Crystal & Symmetry & Method & Remark & Bulk-to-shear modulus ratio & Longitudinal sound velocity [km/s] & Shear wave velocity [km/s] & Mean acoustic wave velocity [km/s] & θD [K] & Minimal lattice thermal conductivity (k_min) [W m-1 K-1] \\
\hline
NdPS & Pnma & r²SCAN & - & 1.62 & 5.30 & 3.08 & 3.42 & 363 & 0.81 \\
Zr5Fe2Pt & I4/mcm & r²SCAN & metallic, and in good metals electrons carry most of the heat & 7.81 & 4.09 & 1.35 & 1.54 & 171 & 0.53 \\
MgRh3B2 & P6/mmm & r²SCAN & metallic, and in good metals electrons carry most of the heat & 2.09 & 6.74 & 3.64 & 4.07 & 522 & 1.4 \\
CoRhIr6 & P4/mmm & r²SCAN & metallic, and in good metals electrons carry most of the heat & 1.64 & 5.56 & 3.23 & 3.58 & 444 & 1.2 \\
AgMg2GaTe4 & I-42m & r2SCAN+rVV10 & - & 2.96 & 3.60 & 1.74 & 1.95 & 183 & 0.39 \\
Pb2Zr3S8 & C2/m & r2SCAN+rVV10 & - & 3.06 & 4.14 & 1.98 & 2.22 & 226 & 0.52 \\
ZrRhPdZn & I-4m2 & r²SCAN & metallic, and in good metals electrons carry most of the heat & 2.85 & 5.14 & 2.51 & 2.82 & 336 & 0.90 \\
LiEuGe2 & Pnma & r²SCAN & metallic, and in good metals electrons carry most of the heat & 1.22 & 4.09 & 2.56 & 2.82 & 302 & 0.66 \\